Computed values

orthorhombic Y3Mg2Ir2PdZn(010) slab [Amm2, orthorhombic], outermost layer Y, subsurface Ir by r²SCAN → change in distance of the outermost Y atoms from the slab midplane on relaxation -0.09 angstrom
tetragonal Sr4Ti3IrO12(001) slab [P4/m, tetragonal], outermost layer Ti2O4, subsurface Sr2O2 and, on the other side, outermost layer Sr2O2, subsurface TiIrO4 by r²SCAN → mean surface energy γ 1.24 J/m², mean tensile surface stress τ (in-plane average) 1.0 N/m
rock salt TaC(110) slab, outermost layer half a layer of TaC, subsurface TaC by r²SCAN → change in distance of the outermost Ta atoms from the slab midplane on relaxation -0.26 angstrom, change in distance of the outermost C atoms from the slab midplane on relaxation -0.03 angstrom
CuMgO2 [Cmme], (221) surface, ending in half a plane of O over half a plane of Cu, half a plane of O and Mg2O2 by r²SCAN → change in distance of the outermost O atoms from the slab midplane on relaxation 0.38 angstrom
beta-LaSc3(BO3)4 [R32], (10-11) surface, ending in O over O and Sc and, on the other side, ending in O over O and B by r²SCAN → mean surface energy γ 0.91 J/m², energy of occupied surface states above the valence band maximum 0.58 eV, mean tensile surface stress τ (in-plane average) 1.3 N/m
hexagonal BaAu2 [P6/mmm, hexagonal], isolated Cu solute atom by r²SCAN (remark: it replaces Au) → enthalpy of solution at saturation 0.12 eV, volume change -6.8 Å³ per solute atom
fibrous red P, P_i center by HSE06 (remark: further charges may be stable) → (1+/1−) transition level above the valence band 1.14 eV, (1+/1−) transition level below the conduction band 1.20 eV
triclinic Cu2ZnSnSe3S [P1, triclinic], V_Sn center by r2SCAN with HSE06 band edges (remark: further charges may be stable) → number of unpaired spins in charge state +2 0.00, number of unpaired spins in charge state +1 1, number of unpaired spins in charge state -2 0.00
La3CuO2S3 [Pnma], N on S's site, site 4c at 0.09 0.25 0.43, in the growth that favours it most by r2SCAN with HSE06 band edges → energy of defect formation with the Fermi level at the gap centre 2.32 eV
Ti5Si2.25Ga0.75 [P6_3/mcm, hexagonal], random substitutional alloy by r²SCAN → average magnitude of the local Ti spin moment (atomic spheres) 0.09 Bohr magnetons
monoclinic ZrTiO4 [P2/c, monoclinic], Zr_Ti center by r2SCAN with HSE06 band edges (remark: further charges may be stable) → (2+/0) transition level above the valence band 0.55 eV, (2+/0) transition level below the conduction band 4.20 eV
orthorhombic CdZnO2 [Pna2_1, orthorhombic], Cd_i center by r2SCAN with HSE06 band edges (remark: further charges may be stable) → (2+/1+) double donor level above the valence band 1.53 eV, (2+/1+) double donor level below the conduction band 0.07 eV, (1+/0) donor level above the valence band 1.58 eV, (1+/0) donor level below the conduction band 0.02 eV
H-phase Ti2AlN(0001) slab, outermost layer Al, subsurface Ti and, on the other side, outermost layer Ti, subsurface N by r²SCAN → mean surface energy γ 2.37 J/m², mean tensile surface stress τ (in-plane average) 1.8 N/m
beta-Si3N4, nearest-neighbor P_Si–P_Si pair by r²SCAN → minimum energy found with respect to the nearest pair for charge +2 and defect–defect distance 3.89 Å -0.28 eV
triclinic K4SnO4 [P-1, triclinic], Er_K center, Wyckoff 2i, x = 0.27, y = 0.01, z = 0.94, growth conditions giving the defect its lowest formation energy by r2SCAN with HSE06 band edges (remark: further charges may be stable) → E_f(q = +2, EF = E_VBM) -3.88 eV
Ga7BN8 [Cm], interstitial Ga by HSE06 (remark: further charges may be stable) → zero-phonon line for hole capture in charge state +2 2.69 eV, E_rel (h⁺ capture at q = +2) 1.31 eV, mean phonon energy ħω for hole capture at q = +2 87 meV, lower-bound estimate of the Huang–Rhys parameter S for hole trapping in charge state +2 15.0, classical activation barrier to radiationless hole capture at a centre of charge +2 0.37 eV, luminescence band maximum for radiative capture of a hole by the defect with charge +2 1.38 eV
tetragonal BeSnSb2(101) slab [I-42d, tetragonal], outermost layer half a layer of Sb, subsurface Be, from the bulk band edges by HSE06 → EA 3.90 eV
RbNiBr3 [P63/mmc], (10-10) surface, ending in RbBr over 2 Br, from the bulk band edges by HSE06 → EA 2.70 eV
monoclinic HfO2, nearest-neighbor Cu_i–S_O pair by r²SCAN (remark: S_O–Cu_i(+6) may not be converged; a level of S_O–Cu_i may be missing) → (6+/4+) transition level above the valence band 0.25 eV
orthorhombic Ti3WIr2(110) slab [Cmmm, orthorhombic], outermost layer Ti, subsurface W and, on the other side, outermost layer Ir, subsurface Ti and Ir by r²SCAN → mean surface energy γ 2.93 J/m², mean tensile surface stress τ (in-plane average) 2.8 N/m
orthorhombic Ca2SnO4 [Imma, orthorhombic], Ca_Sn center by r2SCAN with HSE06 band edges (remark: further charges may be stable) → ZPL of the conduction-band-to-defect transition (initial charge state -1) 2.00 eV, relaxation energy for electron capture in charge state -1 0.97 eV, average phonon energy ⟨ħω⟩ for electron trapping at a defect of charge -1 49 meV, lower bound on the electron–phonon coupling strength (Huang–Rhys S) for electron capture at defect charge -1 19.9, classical electron capture barrier ΔEb (initial charge -1) 0.27 eV, photoluminescence peak energy for radiative recombination of a conduction-band electron with the defect in charge state -1 1.03 eV
usovite-type Ba2CaCoV2F14(100) slab, outermost layer half a layer of F, subsurface Ba by r2SCAN+U → surface energy γ 0.54 J/m²
monoclinic Ta2O5 [Cm, monoclinic], Mo_Ta center, under growth conditions most conducive to the defect, on the 2a site at (0.48, 0, 0.45) by r2SCAN with HSE06 band edges (remark: further charges may be stable) → E_f(q = +1, EF = E_VBM) 0.04 eV, E_f(q = 0, EF = E_VBM) 3.10 eV, E_f(q = -1, EF = E_VBM) 6.64 eV, E_f(q = -2, EF = E_VBM) 10.16 eV, E_f(q = -3, EF = E_VBM) 14.22 eV
tetragonal SrNi2Sn2(101) slab [P4/nmm, tetragonal], outermost layer half a layer of Sr, subsurface NiSn by r²SCAN → isotropic surface stress f (tensile positive) 0.7 N/m